Computed values

crystal & space group & functional & net magnetic moment [μB/atom] \\
\hline
thallous oxide & P-3m1 & r2SCAN meta-GGA & 0.0 \\
Mg3Ti4N7 & R3 & r2SCAN meta-GGA & 0.0 \\